At the PBEsol on r2SCAN geometries level, an additional molybdenum atom in the amorphous Na2Si2O5 matrix (Fermi level at the middle of the band gap) (remark: not checked against measurements; a learned potential made the glass; a higher charge may be more stable) shows an equilibrium charge state of 2 e.
According to HSE06+D3(BJ), an O vacancy with 2 La in place of 2 Hf beside it near the interface of amorphous HfO2 on monolayer WSe2 (2.0 Å into the amorphous HfO2 from interface 1) (remark: one site in one model) has a net spin moment of the cell at charge 0 of 0.00 Bohr magnetons.
According to DFT-PBEsol, Li at the Σ5 (210)[001] symmetric tilt grain boundary in bcc Mo (one solute atom per 0.89 nm²) (remark: only its sign in r2SCAN was checked against measurements) has a Rice-Wang ΔW_sep per solute, most favorable free-surface site on either side of the fracture (< 0 embrittling) of -2.00 eV.
At the DFT-PBEsol level, polar orthorhombic (Pca21) Hf0.5Zr0.5O2 with Ge on 3.12% of the cation sites and Ce on 3.12% of the cation sites (stress-free, one quasi-random Hf15Zr15GeCeO64 cell, uniform polarization reversal with the polar and spacer layers swapping roles) (remark: not checked against measurements; another path to the same state is lower) shows a ferroelectric switching energy barrier of 77.8 meV per formula unit.
At the r2SCAN molecular dynamics level, one impact of a neutral 25 eV Kr atom on Si(100)-2×1 fully covered by H-Si-Si-H dimers (normal incidence, aimed 0.1 Å from the highest Si atom, on a line passing 0.58 Å from an H 1.4 Å above the top and 0.10 Å from an Si at the top, slab at 0 K) (remark: not checked against measurements; not converged with the k-mesh; one trajectory, not a mean) shows a count of broken slab bonds among the remaining atoms after relaxation of 4 and a number of bonds newly made in the slab between the atoms left, after relaxation of 5.
According to rev-vdW-DF2, the bond scission of adsorbed SiI2N(CH3)2 that gives N(CH3)2* and SiI2* on the Si-terminated (110) surface of Mo5Si3 (remark: not checked against measurements) has a reaction energy with each species adsorbed separately of -0.69 eV.
At the optB88-vdW//rev-vdW-DF2 level, the reaction Ta(NH2)(Cp)* → TaCp(NH)* + H* on N-terminated ε-TaN(10-11) (remark: the same calculation in rev-vdW-DF2 missed its lab check; the barrier may be too low, as DFT didn't follow the whole path) shows an energy barrier for the surface reaction from the adsorbed initial state of 0.47 eV.
According to DFT (r2SCAN), a N dopant on an O site adjacent to a Sr dopant on a Hf site in HfO2 in Pca2_1 (charge +1, at a 3-fold site of O, C1 symmetry, local vibrational mode: the only one) (remark: its lab check passed, but had no case like this; the structure may be metastable in r2SCAN) has a ν_harm(¹⁵N) − ν_harm(¹⁴N) for isotopic substitution of the defect N of -20.6 cm^-1.
According to DD-r2SCAN, a Te dopant on an O site in sapphire (Al2O3) (spin-polarized, total moment 1 μB at charge state -1 and 0 μB at charge state -2) (remark: one charge is never the lowest (negative U)) has a configuration-coordinate difference ΔQ between the q = -1 and q = -2 equilibrium geometries of 1.80 amu^½ Å and a largest single-atom relaxation between charge states -1 and -2 of 0.17 Å.
At the DFT (r2SCAN) level, TiAl3 in I4/mmm (D022 structure, in shear on (001) along [110], other stresses relaxed) shows a stored elastic energy under 1.4% shear deformation of 1.0 meV/atom, a stored elastic energy under 3.5% shear deformation of 6.3 meV/atom, a stored elastic energy under 7% shear deformation of 24.9 meV/atom, a stored elastic energy under 10.5% shear deformation of 55.1 meV/atom, a stored elastic energy under 14% shear deformation of 95.1 meV/atom and a stored elastic energy under 17.5% shear deformation of 143.0 meV/atom.
At the collision-limit rate theory on CCSD(T)//ωB97X-D3(BJ) level, the protolytic ligand substitution of InCl3(g) with HN(CH3)2(g) that produces In(N(CH3)2)Cl2(g) and releases HCl(g) (remark: the same calculation in ωB97M-V missed its lab check on rates; no saddle was found, and the real rate may be far lower; the pair may be trapped as a complex) shows a base-10 logarithm of an upper limit to the limiting high-pressure rate constant k∞ in cm³ molecule⁻¹ s⁻¹ at 100 °C of -20.9, a base-10 logarithm of an upper limit to the limiting high-pressure rate constant k∞ in cm³ molecule⁻¹ s⁻¹ at 200 °C of -18.7, a base-10 logarithm of an upper limit to the limiting high-pressure rate constant k∞ in cm³ molecule⁻¹ s⁻¹ at 300 °C of -17.2 and a base-10 logarithm of an upper limit to the limiting high-pressure rate constant k∞ in cm³ molecule⁻¹ s⁻¹ at 400 °C of -16.1.
At the DFT-PBEsol level, Ga2O3 in R-3c (corundum lattice, stretched along [2-1-10] with full lateral and shear relaxation) (remark: not checked against measurements; in r2SCAN an instability sets in before the peak) shows an ε_eng at peak tensile stress of 11.9 %.
According to hybrid DFT (HSE06), a near-interface O vacancy with incorporated H in the SiO2/Si(001) stack (0.5 Å from interface 1 on the amorphous SiO2 side) (remark: one site in one model; the passivant doesn't stay bonded at the defect; its rebonding leaves an atom further out short of a bond; this method missed its lab check) has an A_iso(29Si) of the atom with the highest spin population, q = +2 of -583.5 MHz.
At the DFT (r2SCAN) level, AlP (F-43m) with Te on 6.25% of the P sites (1.5×10²¹ cm⁻³) (periodic array of neutral dopants, at the undoped r2SCAN lattice, no spin-orbit coupling) (remark: the same calculation in HSE06 missed its lab check) shows a calculated doping-induced band gap change between the host-like band edges of -0.029 eV.
At the level of a mean-field microkinetic model on optB88-vdW//rev-vdW-DF2 (worse than guessing on published processes), thermal ALD of TiSi2 on Si-terminated C49-TiSi2(021) (axes a < c < b) from TiF4, then SiH2I2 (doses: 10 Pa for 2 s then 100 Pa for 10 s, with 5 s purges) (remark: this model missed its lab check; some by-products' volatility is assumed; self-limited growth, off the film's composition) shows a net growth per cycle (GPC) of Si at 200 °C of 0.56 atoms/nm² and a net growth per cycle (GPC) of Ti at 200 °C of 0.46 atoms/nm².
At the RPBE//rev-vdW-DF2 level, the reaction Ru(chd)(CO)3* + O* → Ru(chd)(CO)2* + CO2* on Ru(10-15) (chd: 1,3-cyclohexadiene) (remark: this method puts whole depositions too far uphill) shows a reaction energy with each species adsorbed separately of 0.06 eV.
At the rev-vdW-DF2//r2SCAN+rVV10 level, HfCp(NMe2)3 adsorbed on bare GaAs(110) (associative (non-dissociative) adsorption at 0.74 nm⁻²) (remark: the same calculation in r2SCAN+rVV10 missed its lab check) shows an E_ads (negative for stable adsorption) of -1.04 eV.
At the G0W0@ωB97X-D3(BJ)//ωB97X-D3(BJ) level, gaseous PCl2(SH) (name: dichloro(sulfanyl)phosphine) shows a binding energy of occupied level 7 counted down from the HOMO, degenerate levels counted once of 14.8 eV, a binding energy of occupied level 8 counted down from the HOMO, degenerate levels counted once of 15.5 eV and a binding energy of occupied level 9 counted down from the HOMO, degenerate levels counted once of 19.2 eV.
At the r2SCAN+rVV10 level, the reaction HF(g) → HF(surface, split or whole) on initially bare m-WO3(001) after adsorption of 2.8 HF/nm² (surface unit cell of 1.08 nm²) (remark: not checked against measurements) shows an avg. reaction energy, zero to current coverage of -1.05 eV and an average ΔE of reaction over the coverage range from 1.8 per nm² to the present coverage of -1.00 eV.
At the DFT (r2SCAN) level, a Zn atom (bonded to 3 O; 2.38 Å from the defect) at interstitial H (charge -1; as a hydroxyl; nearest metals Zn at 2.4 Å, Ga at 2.4 Å, Zn at 2.5 Å, Zn at 2.6 Å and Ga at 2.6 Å) in amorphous phase of In-Ga-Zn-O with 1:3:6 cation stoichiometry (remark: not checked against measurements; a learned potential made the glass; metals trap two of the electrons, and in HSE06 such forms are almost never as stable as charge +1; includes a lasting rearrangement of the glass; without the cell's charged background, about 0.2 eV higher per unit of positive charge; with the core hole its sign may differ) shows an initial-state contribution to the Zn 1s binding energy shift from the average over Zn atoms in the defect-free film of 0.50 eV and an initial-state Zn 1s core-level binding energy shift relative to the same atom in the defect-free structure of -0.17 eV.
At the hybrid DFT (HSE06) level, a C vacancy near the interface of nitrided SiO2 on the polar faces of 4H-SiC (5.8 Å into the 4H-SiC from interface 2, the C face, (000-1), of 4H-SiC against nitrided SiO2, at a site bonded to 4 Si) (remark: one site in one model; shallow levels aren't counted) shows a favoured charge state with the Fermi energy at the 4H-SiC VBM of 2 e and a q at EF = E_CBM (4H-SiC) of -2 e.
According to r2SCAN+rVV10, tetragonal (P42/nmc) ZrO2:Er with Er at a cation-site fraction of 6.25% and compensating V_O at an O-site fraction of 1.56% (in-plane lattice fixed to the polar phase's (001) plane at -2% biaxial strain, most stable orientation of this phase, one Zr30Er2O63 special quasirandom structure) (remark: this method missed its lab check) has a film energy relative to the polar orthorhombic phase (Pca2_1) film of -13.9 meV per formula unit.
At the r2SCAN+rVV10 level, a gain peak (mostly the antisymmetric deformation of CH3 bonded to Si) in the infrared difference spectrum (after less before, reacting groups only, field normal to the surface, 20 cm-1 line width) of the step N-H* + SiMe3(NMe2) → N-SiMe3* + HNMe2 on GaN(10-10), with one NH2 on each top Ga and one H on each top N (1.0 nm² cell) (remark: not checked against measurements; the product may have lower forms) shows a height-matched single-line IR intensity gained per simulation cell of 9.5 km/mol.
At the BEEF-vdW on rev-vdW-DF2 geometries level, an ordered monolayer of the amine C6H7N (R-NH2 → RNH2*, R = phenyl) on bare wurtzite ZnO(10-10) (remark: not checked against measurements; a small difference, which magnifies errors) shows a ΔE per added molecule (2.39 → 2.98 molecules/nm², ΔE < 0 favorable) of -1.4 eV and a ΔE per added molecule (2.98 → 3.98 molecules/nm², ΔE < 0 favorable) of -1.0 eV.
According to RPBE, Mo solute atom in the Σ9 (221)/[1-10] symmetric tilt GB of face-centred cubic Ir (one solute per 0.89 nm² of boundary area) (remark: the same calculation in r2SCAN missed its lab check) has an energy change on moving the solute from a substitutional site in bulk Ir to the most stable segregation site of -0.18 eV.
According to RPBE, vacancy-mediated Ag diffusion on the Ni sublattice in Ni (path: the lowest for long-range travel) (remark: this method missed its lab check) has a migration volume ΔVm = ∂Em/∂P of 1.9 Å^3, a dE_m/dε for in-plane biaxial strain, (111) plane (ε > 0 in tension, min. over orientations) of -41 meV/%, a strain derivative of the migration barrier for biaxial strain in the (111) plane (tensile positive), maximum over orientations of -19 meV/%, a minimum strain derivative of the migration barrier over orientations, uniaxial stress along [100] (tensile strain positive) of -80 meV/% and a largest (most positive) strain coefficient of the migration energy among orientations, under uniaxial tension along [100] of 42 meV/%.
According to PBE0-D3(BJ)//ωB97X-D3(BJ), the gas-phase dissociative electron attachment e⁻ + W(C2Me2)(CO)5 → W(C2Me2)(CO)4⁻ + CO (C2Me2: 2-butyne) (remark: not checked against measurements) has a thermodynamic energy threshold E_thr at 0 K of -0.16 eV.
At the RPBE ΔSCF on r2SCAN+rVV10 geometries level, a surface Co atom (bonded to 9 Co, and to O of the adsorbate; 0.1 Å above the adsorbate-free surface's top heavy atom; one of 2 alike) beside intact adsorbed tBuCOOH on adsorbate-free Co(0001) (adsorbate coverage of 1.19 per nm²) (remark: its lab check passed, but had no case like this; about the mean of a spin-split line) shows a cobalt 2p3/2 core-electron binding energy shift (ΔCEBE) from the same level in the substrate of -0.24 eV.
According to PBEsol ΔSCF on r2SCAN+rVV10 geometries, a surface Al atom (bonded to 3 N, and to O of the adsorbate; 1.8 Å below the adsorbate-free surface's top heavy atom) beside reacted acetic acid (split into C2H3O2 (on Al) and H (on O)) on AlN(0001) surface with 3/4 of the topmost Al atoms terminated by OH and the remaining 1/4 by H2O (adsorbate coverage of 1.00 per nm²) (remark: its lab check passed, but had no case like this; the slab has an unscreened polarization field; the surface is metastable, as it has a lower form; the slab's own field lowers the top's lines by roughly 0.55 eV against the substrate's; its calibration, in a metal, may not carry over; other products may be lower) has an Al 2p3/2 binding energy (referenced to the vacuum level of the adsorbate-free surface, calibrated to one measured line) of 78.49 eV.
According to vdW-DF2, SiH2(NHtBu)2 adsorbed on bare Pt(111) (coverage 0.60 per nm², reacted: split into SiC8H20N2 (on Pt) and 2 × H (on Pt), 2 Si-H bonds opened) (remark: the same calculation in r2SCAN+rVV10 missed its lab check; other products may be lower) has an energy change on reactive adsorption of the gas-phase molecule (negative if exothermic) of -2.61 eV.
According to detailed balance with unit sticking on r2SCAN+rVV10//rev-vdW-DF2, cyclo[CH2CH2CH2CH2CH2] adsorbed on Sc/Si-terminated ScSi(010) (axes c < a < b) (remark: the same calculation in rev-vdW-DF2 missed its lab check on binding energies) has a log10 k_des(200 °C) in s⁻¹ of 10.9, a log10 k_des(300 °C) in s⁻¹ of 11.9 and a log10 k_des(400 °C) in s⁻¹ of 12.5.
At the r2SCAN on r2SCAN+rVV10 geometries level, a Cl atom (bonded to Cl) of intact adsorbed Cl2 on bare, unpassivated (110) In0.5Ga0.5As (adsorbate coverage of 0.69 per nm²) (remark: the alloy is an ordered stand-in; at best metastable, as a reacted form is lower) shows a ground-state Bader charge of Cl of -0.31 e.